Computed values

[DFT (r2SCAN)] CdZnO2 [P3m1], neutral missing zinc atom (v_Zn) (site 1 of 2), 32-atom supercell: net spin moment of the cell = 2 μB, largest spin moment on one atom = 0.402 μB
[PET-OMAD-S (machine-learned potential)] α-hafnium(10-10) slab, film thickness 21.9 Å: surface energy = 1.78 J/m²